## indium zinc oxide (amorphous, 1 In per 2 Zn), Zn atom (bonded to 4 O at 1.97 to 2.00 Å), defect-free, quenched sample 5
HSE06 on r2SCAN geometries results
remark: such values missed their lab check; a learned potential made the glass
⁶⁷Zn quadrupolar coupling constant C_Q: 17.0 MHz

## MgO, defect pair of Al incorporated on the Mg sublattice and a Mg vacancy, charge +1, spin 1, about C2v symmetry
PBEsol on HSE06 geometries results
total spin-up minus spin-down population of the Al atoms: 0.00 electrons
total spin-up minus spin-down population of the Mg atoms: -0.02 electrons
total spin-up minus spin-down population of the O atoms: 2.02 electrons

## TMS-capped α-cristobalite SiO2(101) (2.4 OTMS/nm², 2.4 OH/nm²), etch step (*O)Si(CH3)3 + HF(g) + H2O(g) → (*O)SiF(CH3)2 + CH4(g) + H2O(g) (HF replacing CH3, with H2O as the proton's relay), 1.63 nm² cell
transition-state theory on ωB97M-V//r2SCAN+rVV10 results
remark: r2SCAN+rVV10 missed its lab check on barriers; a higher saddle may lie on the way
log10 of the rate constant (s⁻¹) from the adsorbed state at 25 °C: -29.6
log10 of the rate constant (s⁻¹) from the adsorbed state at 250 °C: -11.7
log10 of the rate constant (s⁻¹) from the adsorbed state at 600 °C: -2.2

## H/Ge(110) at a coverage of one H on every top-layer Ge atom, etch step (*Ge)(*GeH)GeBr2 + HBr(g) → (*Ge)GeBr3 + *GeH2 (HBr breaking the Ge-Ge chain bond; once the site has reacted with 1 HBr), 1.36 nm² cell
HSE06-D3(BJ)//r2SCAN+rVV10 with a ωB97M-V cluster correction results
remark: r2SCAN+rVV10 missed its lab check on barriers; other bonds change too
forward barrier from the adsorbed state: 1.51 eV
barrier height relative to the separated reactants: 1.26 eV
reverse barrier: 1.20 eV
overall energy barrier (largest rise from any state to a later one): 1.51 eV

## cubic BAs (F-43m), defect pair of As on the B site and Si incorporated on the B sublattice, charge -1
r²SCAN results
remark: such values missed their lab check, which had only other elements; one k-point can split like atoms by about 0.3 eV
initial-state B 1s BE shift vs. the perfect crystal (avg. of 2 atoms, 3.0 Å from defect center): -0.26 eV
initial-state B 1s BE shift vs. the perfect crystal (avg. of 2 atoms, 3.2 Å from defect center): -0.41 eV
B 1s EB(defective) − EB(pristine) in the initial-state picture for an atom 3.7 Å from the defect centre: -0.17 eV
B 1s EB(defective) − EB(pristine) in the initial-state picture for an atom 3.8 Å from the defect centre: -0.15 eV
B 1s EB(defective) − EB(pristine) in the initial-state picture for an atom 3.9 Å from the defect centre: -0.22 eV
initial-state B 1s BE shift vs. the perfect crystal (avg. of 2 atoms, 4.7 Å from defect center): -0.40 eV

## Si(100)-(2×1), with one OH and one H on each dimer, and every OH on the same side of the row, band of the Mo-Cl stretch of Cl bonded to Mo (mixed with the skeletal bend at Mo bonded to Cl and three O; one mode per cell) at the reacting site before the step O-H* + O-MoO2Cl* → (O)2MoO2* + HCl (earlier: MoO2Cl2 binds at O-H and loses Cl as HCl), 1.2 nm² cell
r2SCAN+rVV10 results
remark: not checked against measurements
IR intensity per cell with the field normal to the surface: 24 km/mol

## amorphous InGaZnO4 of low density (4.75 g/cm³), Zn atom (bonded to 4 O; 2.66 Å from the defect) at interstitial H (charge -1; as a hydroxyl; nearest metals In at 2.5 Å, Zn at 2.7 Å, Zn at 2.7 Å, In at 3.6 Å and Ga at 3.6 Å)
LAK on r2SCAN geometries results
remark: such values missed their lab check; a learned potential made the glass; metals trap two of the electrons, and in HSE06 such forms are almost never as stable as charge +1
⁶⁷Zn quadrupolar coupling constant C_Q: 12.7 MHz

## β-Ga2O3 (C2/m), Li on Ga's site next to S on O's site, charge +1, spin 1/2, on the Ga site with 4 O at a mean 1.84 Å and the O site with 3 Ga at a mean 1.91 Å, about C1 symmetry, nucleus: O with 1 S at 1.59 Å, 1 Ga at 1.94 Å and 1 Li at 1.94 Å, 1.59 Å from the atom with the most spin
HSE06 results
remark: this charge is never the stable one
p contribution to the site's PAW-sphere spin magnetisation: 0.116 electrons

## initially bare GaN(10-10), after replacing 2 N by 3 O at 1.0 places per nm², 0.99 nm² cell
r2SCAN+rVV10 results
remark: from a provisional projection
mean ICOHP per O-Ga bond, added O with 3 Ga neighbors: -5.50 eV
avg. O-Ga bond order from ICOBI, added O on 3 Ga: 0.58

## the gas-phase oxidative addition Pt(CH3)2 + SiHCl3 → PtH(SiCl3)(CH3)2
transition-state theory with Eckart tunneling on CCSD(T)//ωB97X-D3(BJ) results
remark: the same calculation in ωB97M-V missed its lab check on rates; in ωB97M-V at 300 °C it's limited by collisions, so only an upper bound; overstated, as the saddle lies below the reactants; may be far slower at low pressure; its basis overbinds saddles with such heavy atoms, so the barrier is probably too low
log10 of the high-pressure-limit rate constant (cm³ molecule⁻¹ s⁻¹) at 100 °C: -9.6
log10 of the high-pressure-limit rate constant (cm³ molecule⁻¹ s⁻¹) at 200 °C: -9.6
log10 of the high-pressure-limit rate constant (cm³ molecule⁻¹ s⁻¹) at 300 °C: -9.5
log10 of the high-pressure-limit rate constant (cm³ molecule⁻¹ s⁻¹) at 400 °C: -9.5

## TaN (P-6m2), Cr_i diffusion
r²SCAN results
q_Bader(Cr) at the transition state: 0.52 e
magnetic moment of Cr at the transition state: 0.6 Bohr magnetons
saddle-point relaxation volume: 19.5 Å³
nearest chromium-nitrogen distance at the transition state: 1.69 Å
nearest chromium-tantalum distance at the transition state: 2.11 Å

## free-standing HfO2 slab (parent phase: polar orthorhombic Pca21, orientation: (111), cation layers: 6), polar axis c, with 1 × (OH⁻ added on the positive face and H⁺ added on the negative face), doped with 2 Y for Hf and 1 O vacancy per 45 Å² cell, dopants in the middle layers
LDA on r2SCAN+rVV10 geometries results
remark: not checked against measurements; sensitive to the arrangement of H; its sign can depend on which middle layer the dopants took
ΔE_vac(doped) − ΔE_vac(undoped) with ΔE_vac taken as positive minus negative polar face: 0.04 eV

## indium gallium oxide (amorphous, 1 In per 5 Ga), O atom (bonded to 3 Ga; 3.00 Å from the defect) at an O vacancy holding one H (charge -1; as H on metal; the missing O was bonded to 1 In and 2 Ga; nearest metals Ga at 1.8 Å, In at 2.1 Å, Ga at 2.1 Å, Ga at 3.4 Å and Ga at 3.6 Å)
HSE06 on r2SCAN geometries results
remark: such values missed their lab check; a learned potential made the glass; metals trap two of the electrons, and in HSE06 such forms are almost never as stable as charge +1
¹⁷O quadrupole coupling constant (C_Q): 4.64 MHz

## amorphous In-Ga-Zn oxide (In:Ga:Zn = 4:2:3), O atom (neighbours Ga at 1.87 Å (which has 4 O), Zn at 2.07 Å (5 O), In at 2.12 Å (6 O), In at 2.30 Å (6 O)), defect-free, quenched sample 6, 1 eV broadening, energy scale calibrated to ZnO's measured peak
r2SCAN with a full core hole results
remark: not checked against measurements; a learned potential made the glass
peak absorption cross section at the oxygen K edge (1st peak out of 4): 1.08 Mb
σ_abs at O K-edge peak 2 of 4: 0.86 Mb
O K-edge XAS peak height (absolute cross section, 3rd of 4 peaks): 0.89 Mb
O K-edge absorption cross section at the 4th of 4 peaks: 0.36 Mb

## SiMe3Cl adsorbed on β-Si3N4(0001) with 6.0 Cl and 6.0 NH per nm², coverage 0.67 per nm², intact
ωB97M-V//r2SCAN+rVV10 results
remark: not checked against measurements
electronic adsorption energy ΔE_ads, exothermic negative: -0.37 eV

## OH-terminated anatase TiO2(001) (4.7 terminal OH nm⁻²), surface Ti atom (bonded to 6 O; 1.5 Å below the adsorbate-free surface's top heavy atom) beside intact adsorbed HfI4, coverage 0.78 per nm²
PBEsol ΔSCF on r2SCAN+rVV10 geometries results
remark: its lab check passed, but had no case like this; the real surface's full reconstruction is left out; less sure, as electrons probably drifted into a level that the hole pulls down; less sure for a transition metal in a compound
ΔEB(Ti 2p3/2) relative to the substrate line: 0.17 eV